DFT results

## Pt6NiPdSi8 in Cm
RPBE results
remark: doubtful: it includes the strain energy of another functional's geometry
excess enthalpy over a mechanical mixture of Pm Pt3NiSi4 and Pm Pt3PdSi4: 2.060 meV per atom